Simulation summary

According to (RPA+rSE)@PBEsol//r2SCAN+rVV10, the reaction 1/2 H2(g) → H(surface) on 4H-SiC(000-1) surface with every top C atom bearing one H, once 8.1 H/nm² have been adsorbed (surface unit cell of 0.98 nm²) (remark: r2SCAN+rVV10 missed its lab check on metals; a rebuilt layer, which a real surface needn't reach; on the hexagonally stacked one of this polytype's two terraces) has a mean energy of reaction for building up this coverage from zero of 0.16 eV.
According to rev-vdW-DF2//r2SCAN+rVV10, the reaction 1/2 I2(g) → I(surface) on I-adsorbed Si(111) (θ = 5.2 I/nm², clean starting surface: 2×2 with adatoms and rest atoms) (surface unit cell of 1.53 nm²) (remark: r2SCAN+rVV10 missed its lab check on metals; a rebuilt layer, which a real surface needn't reach) has a mean energy of reaction for building up this coverage from zero of -1.82 eV and an average ΔE of reaction over the coverage range from 3.9 per nm² to the present coverage of -1.69 eV.
According to HSE06//r2SCAN+rVV10, the reaction S(g) → S(surface) on S-covered Ge(100) at 9.4 S atoms/nm², starting from the clean p(2×2) buckled-dimer surface (surface unit cell of 1.28 nm²) (remark: r2SCAN+rVV10 missed its lab check on metals; a rebuilt layer, which a real surface needn't reach) has a mean energy of reaction for building up this coverage from zero of -3.85 eV.